Computed values

CdBe4Te5 [I-4] by r2SCAN with spin-orbit coupling -> E_g (r2SCAN+SOC) 2.24 eV
LiAlTe2 [I-42d] by r2SCAN with spin-orbit coupling -> E_g (r2SCAN+SOC) 2.38 eV
magnesium cadmium telluride (MgCd2Te3) [Cc, no. 9] by r2SCAN with spin-orbit coupling -> E_g (r2SCAN+SOC) 1.58 eV
LN-type ZnSnO3 by r2SCAN with spin-orbit coupling -> E_g (r2SCAN+SOC) 2.04 eV; vs experiment: band gap = 3.4 eV